DFT results

clean Ru(0001) surface, surface Ru atom (bonded to 9 Ru, and to C of the adsorbate; level with the adsorbate-free surface's top heavy atom) beside intact adsorbed CF3COOH, coverage 0.99 per nm² | r²SCAN on r²SCAN+rVV10 geometries | ground-state Bader charge of Ru 0.08 e | Bader charge on Ru in the core-hole state, including the charge of the hole -0.24 e